Calculated properties

When NaAcTe$_2$(11-20) (R-3m) (4.7 Å film) is calculated with r²SCAN, the E$_{surf}$ is 0.5 J m⁻².
We ran GAM on the (010) surface of Pt2NiCuAl6 (Cm) (8.3 Å film) (remark: doubtful) and found that its density of electronic states g(E) within roughly 0.2 eV on either side of the Fermi level is 0.406 states/eV per atom.